compound & symmetry & system & theory & remark & surface energy referenced to the bulk and molecular H2 [J/m²] \\
\hline
ordered Si0.5Ge0.5 & #38 & (0 1 0) face, H-passivated thin film, t = 13.9 Å & DFT (LDA) & doubtful: it includes the strain energy of another functional's geometry & 0.188 \\
Ge & - & (3 1 1) face, H-passivated thin film, t = 5.2 Å & PET-OMat-S (machine-learned potential) & - & 0.376 \\